Calculations on the (110) face of RbKAu₂ [Amm2] (10.0 Å film) with DFT (r2SCAN) yield a conduction band minimum below the vacuum level of 2.4 eV.
Calculations on the (101̄0) face of Zr₃Co₂PtAl₃ [P6̄2m] (12.0 Å film) with HSE03 (remark: doubtful: it includes the strain energy of another functional's geometry) yield a surface energy per unit area of 2.2 J/m².
With DFT (r2SCAN), we obtain for germanium at the manganese position in L12 MnPt₃ (1 in 8) a substitution energy E_sub of 1.3 eV.
Calculations on a two-dimensional (2D) nanosheet of magnesium diiodide [P3m1] (2 layers) with HSE06+D3 yield an energy of cleavage of 0.1 J/m².
With hybrid DFT (HSE06), we obtain for the (100) face of CaCo₂Si₂ [I4/mmm] (5.8 Å film) a work function of 4.0 eV.
With PET-OMAD-S (machine-learned potential), we obtain for Hf₆AlN [R3̄] an average volume per atom of 19 Å³ per atom.
With DFT (LDA), we obtain for a neutral Cs vacancy in CsCu3S2 [P-3m1] (36-atom cell, from the pure elements) (remark: doubtful: it includes the strain energy of another functional's geometry) a defect formation enthalpy ΔH_f of 3.5 eV.
Calculations on HfW₂TiO₈ [Imm2] with DFT-PBEsol yield an average volume per atom of 11 Å³ per atom.